First-principles data

Within r2SCAN meta-GGA, the (110) surface plane of BGO (Bi4Ge3O12) (O termination above half a layer of Bi, O and Ge) is found to have a filled surface-state level above Ev of 0.20 eV, an offset of the empty surface band minimum below the bulk CBM of 0.74 eV and a tensile surface stress τ averaged over in-plane directions of 0.0 N/m.
The (001) surface plane of wolframite-type MgMoO4 (O termination above O) was studied in r2SCAN meta-GGA, where its filled surface-state level above Ev equals 0.12 eV and its tensile surface stress τ averaged over in-plane directions equals -0.6 N/m.
Within r²SCAN+rVV10, the (10-1) surface plane of monoclinic Tm(OH)2Cl (P21/m, monoclinic) (Cl (out of OCl) termination above Tm, O (out of OCl) and H) (remark: 4f levels left out) is found to have a filled surface-state level above Ev of 0.44 eV, an offset of the empty surface band minimum below the bulk CBM of 0.10 eV and a tensile surface stress τ averaged over in-plane directions of 0.8 N/m.
Within r2SCAN meta-GGA, the (001) surface plane of β-La2WO6 (O termination above O and 2 O) is found to have a filled surface-state level above Ev of 0.18 eV and a tensile surface stress τ averaged over in-plane directions of 0.4 N/m.
The (023) surface of α-PbO2-type SnO2 (Pbcn) (ending in Sn0.25O0.5 (out of SnO2) over Sn0.75O1.5 (out of SnO2) and SnO2) was studied in r2SCAN meta-GGA, where its filled surface-state level above Ev equals 0.92 eV, its offset of the empty surface band minimum below the bulk CBM equals 0.12 eV and its tensile surface stress τ averaged over in-plane directions equals 0.6 N/m.
The (12-30) surface plane of hexagonal AcCl3 (P63/m, hexagonal) (Cl termination above Cl, Ac and 2 Cl) was studied in r²SCAN+rVV10, where its filled surface-state level above Ev equals 0.23 eV and its tensile surface stress τ averaged over in-plane directions equals 0.6 N/m.
Within r2SCAN meta-GGA, the (010) surface plane of orthorhombic BaCoOS (Cmcm, orthorhombic) (S termination above Ba) is found to have a filled surface-state level above Ev of 0.21 eV and a tensile surface stress τ averaged over in-plane directions of 0.9 N/m.
The (100) surface plane of tetragonal SrLaCrO4 (I4mm, tetragonal) (SrLaCrO4 termination above SrLaCrO4) was studied in r²SCAN+U, where its filled surface-state level above Ev equals 0.23 eV, its offset of the empty surface band minimum below the bulk CBM equals 0.16 eV and its tensile surface stress τ averaged over in-plane directions equals 1.0 N/m.
The (011) surface plane of montroydite (HgO) (O termination above 2 Hg) was studied in r²SCAN+rVV10, where its filled surface-state level above Ev equals 0.12 eV and its tensile surface stress τ averaged over in-plane directions equals 0.1 N/m.
The (210) surface plane of B3 MgTe (half a layer of Mg termination above Te) was studied in r²SCAN+rVV10, where its filled surface-state level above Ev equals 1.71 eV and its tensile surface stress τ averaged over in-plane directions equals -0.1 N/m.
Within r2SCAN meta-GGA, the (20-1) surface plane of monoclinic SrTi(PO4)2 (C2/c, monoclinic) (half a layer of SrO2 termination above 2 O) is found to have a filled surface-state level above Ev of 1.18 eV, an offset of the empty surface band minimum below the bulk CBM of 0.28 eV and a tensile surface stress τ averaged over in-plane directions of 0.5 N/m.
Within r2SCAN meta-GGA, the (100) surface plane of orthorhombic KBrO4 (Pnma, orthorhombic) (O (out of 3 O) termination above Br, 2 O (out of 3 O), K, O, O, K and 3 O) is found to have a filled surface-state level above Ev of 0.61 eV and a tensile surface stress τ averaged over in-plane directions of 0.2 N/m.
Within r2SCAN meta-GGA, the (100) surface plane of orthorhombic Rb7Au5O2 (Immm, orthorhombic) (Rb7Au5O2 termination above Rb7Au5O2) is found to have a filled surface-state level above Ev of 0.17 eV and a tensile surface stress τ averaged over in-plane directions of 0.2 N/m.
The (11-1) surface plane of monoclinic C4H6DyFO6 (C2/m, monoclinic) (half a layer of H4O2 termination above H) was studied in r²SCAN+rVV10 (remark: 4f levels left out), where its filled surface-state level above Ev equals 0.35 eV and its tensile surface stress τ averaged over in-plane directions equals 0.7 N/m.
The (110) surface of Ta4Rh5Sb5 (I-4) (ending in half a plane of Sb over Rh) was studied in r2SCAN meta-GGA, where its filled surface-state level above Ev equals 0.44 eV, its offset of the empty surface band minimum below the bulk CBM equals 0.48 eV and its tensile surface stress τ averaged over in-plane directions equals 1.8 N/m.
Within r2SCAN meta-GGA, the (001) surface plane of orthorhombic Gd2TiO5 (Pnma, orthorhombic) (O termination above Gd) is found to have a filled surface-state level above Ev of 0.27 eV, an offset of the empty surface band minimum below the bulk CBM of 0.43 eV and a tensile surface stress τ averaged over in-plane directions of 2.3 N/m.
Within r2SCAN meta-GGA, the (011) surface plane of monoclinic Ti(CO3)2 (P21/c, monoclinic) (O (out of CO) termination above C (out of CO) and O) is found to have a filled surface-state level above Ev of 1.11 eV and a tensile surface stress τ averaged over in-plane directions of 0.2 N/m.
Within r²SCAN+U, the (11-20) surface of InCrF6 (R-3) (ending in F over F and F) is found to have a filled surface-state level above Ev of 0.75 eV, an offset of the empty surface band minimum below the bulk CBM of 0.11 eV and a tensile surface stress τ averaged over in-plane directions of 0.1 N/m.
Within r2SCAN meta-GGA, the (11-20) surface of Pr3NbO4Cl6 (P63/m) (ending in Cl (out of OCl) over Cl, Cl, Cl (out of PrCl), Pr (out of PrCl), Pr, O (out of OCl) and OCl) (remark: 4f levels left out) is found to have a filled surface-state level above Ev of 0.34 eV and a tensile surface stress τ averaged over in-plane directions of 0.8 N/m.
Within r²SCAN+U, the (10-10) surface plane of trigonal Mn2TiO6 (P-31m, trigonal) (half a layer of MnO2 termination above half a layer of MnO2 and TiO2) is found to have a filled surface-state level above Ev of 0.62 eV, an offset of the empty surface band minimum below the bulk CBM of 0.15 eV and a tensile surface stress τ averaged over in-plane directions of -1.1 N/m.
The (031) surface plane of triclinic Y4Zr3O12 (P-1, triclinic) (ZrO2 termination above Y4ZrO8) was studied in r2SCAN meta-GGA, where its filled surface-state level above Ev equals 0.78 eV, its offset of the empty surface band minimum below the bulk CBM equals 0.35 eV and its tensile surface stress τ averaged over in-plane directions equals 1.1 N/m.
The (111) surface plane of double perovskite Ba2InTaO6 (half a layer of In termination above BaO3) was studied in r2SCAN meta-GGA, where its filled surface-state level above Ev equals 0.19 eV, its offset of the empty surface band minimum below the bulk CBM equals 3.25 eV and its tensile surface stress τ averaged over in-plane directions equals -1.2 N/m.
The (110) surface of Sn6SiO8 (F-43m) (ending in 2 Sn over O) was studied in r2SCAN meta-GGA, where its filled surface-state level above Ev equals 0.17 eV and its tensile surface stress τ averaged over in-plane directions equals -0.9 N/m.
Within r2SCAN meta-GGA, the (10-10) surface of Ga(IO3)3 (P63) (ending in O over O, I and O) is found to have a filled surface-state level above Ev of 0.73 eV and a tensile surface stress τ averaged over in-plane directions of 0.0 N/m.
Within r²SCAN+U, the (001) surface plane of monoclinic Y3VO5(OH)3 (P21/m, monoclinic) (2 O termination above 3 H) is found to have a filled surface-state level above Ev of 0.15 eV, an offset of the empty surface band minimum below the bulk CBM of 0.11 eV and a tensile surface stress τ averaged over in-plane directions of 2.2 N/m.
Within r²SCAN+rVV10, the (101) surface of Cs3CdCl5 (I4/mcm) (ending in half a plane of Cl over Cs) is found to have a filled surface-state level above Ev of 0.77 eV and a tensile surface stress τ averaged over in-plane directions of 0.1 N/m.
Within r2SCAN meta-GGA, the (001) surface of BaMgF4 (Cmcm) (ending in half a plane of F over BaMgF) is found to have a filled surface-state level above Ev of 0.61 eV, an offset of the empty surface band minimum below the bulk CBM of 0.74 eV and a tensile surface stress τ averaged over in-plane directions of 1.2 N/m.
The (010) surface plane of brannerite-type MnV2O6 (C2/m, monoclinic) (MnV2O6 termination above MnV2O6) was studied in r²SCAN+U, where its filled surface-state level above Ev equals 0.11 eV and its tensile surface stress τ averaged over in-plane directions equals 1.5 N/m.
Within r2SCAN meta-GGA, the (100) surface plane of monoclinic DyMoO4Cl (C2/m, monoclinic) (O termination above Cl and Mo) (remark: 4f levels left out) is found to have a filled surface-state level above Ev of 0.67 eV and a tensile surface stress τ averaged over in-plane directions of 1.2 N/m.
The (010) surface plane of orthorhombic BaPbSi2O6 (Cmcm, orthorhombic) (Ba termination above 4 O) was studied in r2SCAN meta-GGA, where its filled surface-state level above Ev equals 0.12 eV and its tensile surface stress τ averaged over in-plane directions equals -0.5 N/m.
Within r2SCAN meta-GGA, the (111) surface plane of monoclinic CdAl4O7 (C2/c, monoclinic) (Cd termination above Al) is found to have a filled surface-state level above Ev of 1.01 eV and a tensile surface stress τ averaged over in-plane directions of 0.0 N/m.
Within r²SCAN+rVV10, the (100) surface plane of tetragonal ZnIn2Te4 (I-4, tetragonal) (Te termination above Te and ZnIn2) is found to have a filled surface-state level above Ev of 0.32 eV and a tensile surface stress τ averaged over in-plane directions of 0.1 N/m.